DFT results

Within rev-vdW-DF2, Ti(CH2)(CH3)Cp2 adsorbed on Si-terminated C54-TiSi2(111) (remark: this method missed its lab check) is found to have a formation energy, ΔE_form, using solid Ti, CH4 gas and H2 gas as references of 10.50 eV.

N occupying the oxygen site in underdense a-InGaZnO4 (ρ = 5.24 g cm⁻³) (Fermi energy at the conduction band edge, ½N2 and ½O2 reference states, O site formerly bound to Ga (1.91 Å), Zn (1.95 Å), In (2.17 Å)) was studied in DFT (r2SCAN) (remark: a learned potential made the glass; not checked against measurements, and a related check on crystals missed; one site in one model), where its E_f (q = -1) equals 3.59 eV.

Within r2SCAN+rVV10//rev-vdW-DF2, CCHCHC on Ru(0001) (remark: the same calculation in rev-vdW-DF2 missed its lab check) is found to have a formation energy relative to CH4(g) and H2(g) of 3.81 eV.

Within DFT (r2SCAN), interstitial H near SiO2 on Si-strained Si0.75Ge0.25(001) (1.9 Å into the amorphous SiO2 from interface 2, bonded to 1 O at charge +1, bonded to 1 Si at charge -1, Fermi level at the VBM of Si0.75Ge0.25, against H2 molecules) (remark: one site in one model; a lower state of another sort isn't counted; its depth differs with its charge; not checked against measurements) is found to have an E_f (q = -1) of 1.65 eV.